Calculated properties

According to PET-MAD-S 1.6 (machine-learned potential), a sheet of WTe2 (remark: without LO-TO splitting) has a highest zone-center phonon of 238 cm⁻¹.
According to DFT-PBEsol, a freestanding sheet of Al3TeSeS has an ionization energy of 5.45 eV.
At the DFT-PBE level, ordered ZnTe0.5S0.5 (space group #115) shows a volume of 24.6 Å³ per atom.
According to Stillinger-Weber (force field), a sheet of MoTe2 (+1.6% uniaxial strain in its plane, at right angles to a shortest lattice vector) has a lowest optical phonon at the zone centre (negative if imaginary) of 116.7 cm⁻¹.
At the PET-MAD-S 1.6 (machine-learned potential) level, molybdenum ruthenium phosphide (Mo3Ru3P2) (space group #6) (under 4 GPa pressure) shows a volume of 14.0 Å³ per atom.
At the DFT-PBE level, tantalum niobium nitride (Ta2NbN3) (space group #189) (remark: without LO-TO splitting) shows a highest zone-center phonon of 688 cm⁻¹.
According to DFT-PBEsol, Mg2Zn3O5 (space group Cm) (+2.4% biaxial strain in the (001) plane) has a hole mass (harmonic mean over directions) of 0.782 m_e, an energy relative to the unstrained cell of 5.457 meV/atom and a mean in-plane stress, positive in tension of 3.065 GPa.
According to DFT (LDA), Ge2Si (space group #164) has a lowest optical phonon at the zone centre (negative if imaginary) of 66.86 cm⁻¹.